Calculations on a knocked-on fluorine atom in AlF3 (176-atom α-AlF3 supercell at 0 K, 2-fold Al-coordinated recoil atom, kicked ≈3° from a bond, back away from the neighbour, 29° to the nearest bond, 57° off the c axis, b = 0.8 Å for the F atom 5.0 Å ahead) with r2SCAN molecular dynamics (remark: not checked against measurements; from the kinematics of one head-on collision with a free atom) yield a lowest Xe ion impact energy that can deliver the threshold recoil for any residual damage of 84.7 eV and a minimum incident electron energy to transfer the threshold displacement energy (any surviving defect) of 258 keV.

Calculations on a knocked-on selenium atom in Se2W (2H, bonded to 3 W, 150 atoms at 0 K, r2SCAN+rVV10 lattice, kick [0.7 0.3 -1 0.48], 31° off bond, 0.9 Å impact parameter with the Se atom 4.6 Å ahead) with r2SCAN molecular dynamics (remark: not checked against measurements; from the kinematics of one head-on collision with a free atom) yield a lowest Xe ion impact energy that can deliver the threshold recoil for any residual damage of 68.8 eV and a minimum incident electron energy to transfer the threshold displacement energy (any surviving defect) of 1110 keV.